{"formula": "triclinic HZO", "sg": "P-1, #2", "case": "point defect Cr_Hf, alloy with ordered site occupancies", "xc": "DD-RSH-CAM", "remark": "this method missed its lab check on levels", "photoluminescence linewidth at 300 K for recombination of a valence-band hole with the defect in charge state -2 [eV]": 0.92}
{"formula": "monoclinic Al7GaN8", "sg": "Cm, #8", "case": "point defect Cr_Al, atomically ordered alloy, substitution at the 4b Wyckoff site, 4 neighbouring N atoms, average site–N distance 1.89 Å", "xc": "DD-RSH-CAM", "remark": "this method missed its lab check on levels", "emission bandwidth at 300 K for electron capture by a center of charge +1 [eV]": 0.74}
{"formula": "rutile germania", "sg": "P42/mnm, #136", "case": "point defect B_Ge", "xc": "DD-RSH-CAM", "remark": "this method missed its lab check on levels", "emission bandwidth at 300 K for electron capture by a center of charge 0 [eV]": 0.79}
{"formula": "3C-gallium(III) phosphide", "case": "point defect Ge_P", "xc": "HSE", "remark": "not checked against measurements", "emission bandwidth at 300 K for electron capture by a center of charge 0 [eV]": 0.29}